Calculated properties

hydroxylated α-cristobalite SiO2(101) (single silanols, 4.9 OH/nm²), surface O atom (bonded to H and Si, and to Nb of the adsorbate; donating an H bond to O; level with the adsorbate-free surface's top heavy atom) beside intact adsorbed NbF5, adsorption density 0.61 nm⁻² by r2SCAN ΔSCF on r2SCAN+rVV10 geometries (remark: its lab check passed, but had no case like this) -> O 1s XPS peak position on a binding-energy scale zeroed at the adsorbate-free surface's vacuum level and calibrated with one measured line 539.63 eV, O 1s CLS relative to the substrate component 1.66 eV, initial-state contribution to the substrate-referenced oxygen 1s binding-energy shift 1.43 eV, ΔBE_final(O 1s) vs. substrate peak 0.23 eV